Simulation summary

Q: What does LAK give for SrPdCd2 (space group Cmcm) (r2SCAN structure, axes a < c < b)?
A: The vF (Fermi-surface average) is 6.62 ×10⁵ m/s.

Task: estimate the HSE06 result for hexagonal BaSn₃ (space group P6₃/mmc) (r2SCAN structure).
Answer: vF (Fermi-surface average) 10.9 ×10⁵ m/s

Task: estimate the PBEsol result for orthorhombic LuPtGe (space group Pnma) (r2SCAN structure, axes b < a < c).
Answer: vF (Fermi-surface average) 5.92 ×10⁵ m/s

Task: estimate the r2SCAN with spin–orbit coupling result for orthorhombic CaPtSn (space group Pnma) (r2SCAN structure, axes b < a < c).
Answer: vF (Fermi-surface average) 5.72 ×10⁵ m/s

Task: estimate the PBEsol result for tetragonal LuCuAs₂ (space group P4/nmm) (r2SCAN structure).
Answer: vF (Fermi-surface average) 10.9 ×10⁵ m/s

Task: estimate the r2SCAN with spin–orbit coupling result for monoclinic BaCuN (space group C2/c) (r2SCAN structure, axes b < c < a) (remark: its Fermi surface is small, so slight doping could change this greatly; it has a gap, or nearly one, in some functional, so may be no metal).
Answer: vF (Fermi-surface average) 2.17 ×10⁵ m/s

Q: What does PBEsol give for orthorhombic Lu₃Ni₂Ge₃ (space group Cmcm) (r2SCAN structure, axes a < b < c)?
A: The vF (Fermi-surface average) is 4.10 ×10⁵ m/s.

Q: What does LAK give for ScRh6P4 (space group P-6) (r2SCAN structure)?
A: The vF (Fermi-surface average) is 2.68 ×10⁵ m/s.

Task: estimate the r2SCAN result for orthorhombic Ru₃Al₂B₂ (space group Cmmm) (r2SCAN structure, axes c < a < b).
Answer: vF (Fermi-surface average) 4.81 ×10⁵ m/s

Task: estimate the r2SCAN with spin–orbit coupling result for hexagonal LuIr₃B₂ (space group P6/mmm) (r2SCAN structure).
Answer: vF (Fermi-surface average) 5.57 ×10⁵ m/s

Task: estimate the HSE06 result for tetragonal YNi₂Ge₂ (space group I4/mmm) (r2SCAN structure).
Answer: vF (Fermi-surface average) 7.35 ×10⁵ m/s

Task: estimate the LAK result for delafossite CoPtO₂ (r2SCAN structure).
Answer: vF (Fermi-surface average) 11.0 ×10⁵ m/s

Task: estimate the HSE06 result for CaBe2Ge2-type SrPt₂As₂ (r2SCAN structure).
Answer: vF (Fermi-surface average) 6.55 ×10⁵ m/s

Q: What does r2SCAN give for cubic NaPt₃O₄ (space group Pm-3n) (r2SCAN structure)?
A: The vF (Fermi-surface average) is 7.94 ×10⁵ m/s.

Task: estimate the PBEsol result for tetragonal Y₂CoGa₈ (space group P4/mmm) (r2SCAN structure).
Answer: vF (Fermi-surface average) 7.25 ×10⁵ m/s

Task: estimate the HSE06 result for B2 LuIr (space group Pm-3m) (r2SCAN structure).
Answer: vF (Fermi-surface average) 8.76 ×10⁵ m/s

Task: estimate the LAK result for tetragonal Pt₂CuAl (space group P4/mmm) (r2SCAN structure).
Answer: vF (Fermi-surface average) 7.79 ×10⁵ m/s

Q: What does r2SCAN give for orthorhombic K₃Au₅In (space group Imma) (r2SCAN structure, axes a < c < b)?
A: The vF (Fermi-surface average) is 5.48 ×10⁵ m/s.

Q: What does PBEsol give for CaCu (space group P21/m) (r2SCAN structure, axes b < a < c)?
A: The vF (Fermi-surface average) is 5.20 ×10⁵ m/s.

Task: estimate the LAK result for tetragonal SrIn₄ (space group I4/mmm) (r2SCAN structure).
Answer: vF (Fermi-surface average) 10.6 ×10⁵ m/s

Task: estimate the HSE06 result for rhombohedral SnP₃ (space group R-3m) (r2SCAN structure).
Answer: vF (Fermi-surface average) 8.40 ×10⁵ m/s

Q: What does PBEsol give for trigonal LaGeI (space group P-3m1) (r2SCAN structure) (remark: without dispersion, so weakly bound layers or chains may lie too far apart)?
A: The vF (Fermi-surface average) is 4.93 ×10⁵ m/s.

Q: What does LAK give for A15 Nb₃Te (r2SCAN structure)?
A: The vF (Fermi-surface average) is 5.58 ×10⁵ m/s.

Q: What does PBEsol give for Pd5SnSi (space group P4/mmm) (r2SCAN structure)?
A: The vF (Fermi-surface average) is 7.01 ×10⁵ m/s.